{"formula": "H interstitial near the amorphous Al2O3/amorphous In3GaZn2O8 interface", "case": "depth of 0.5 Å in amorphous Al2O3 from interface 2, 1 O neighbor(s) in charge state +1, 1 In and 1 Zn neighbor(s) in charge state -1", "xc": "HSE06", "remark": "one site in one model; one charge is only metastable; its depth differs with its charge; this method missed its lab check", "ε(+1/0) − E_VBM, a-In3GaZn2O8 [eV]": 5.88, "CTL (+1/0) depth below the a-In3GaZn2O8 CBM [eV]": -3.62, "ε(+1/0) − E_VBM, a-Al2O3 [eV]": 6.37, "CTL (+1/0) depth below the a-Al2O3 CBM [eV]": -0.93, "ε(+1/-1) − E_VBM, a-In3GaZn2O8 [eV]": 3.51, "CTL (+1/-1) depth below the a-In3GaZn2O8 CBM [eV]": -1.25}
{"formula": "Mg replacing In, plus added H, near the interface of an amorphous HfO2 layer on amorphous In3GaZn2O8", "case": "at a depth of 3.2 Å in amorphous In3GaZn2O8 from interface 1", "xc": "r2SCAN", "remark": "one site in one model; one charge is only metastable; the glass itself may hold the carrier; the same calculation in HSE06 missed its lab check", "ε(+2/0) − E_VBM, a-In3GaZn2O8 [eV]": -0.12}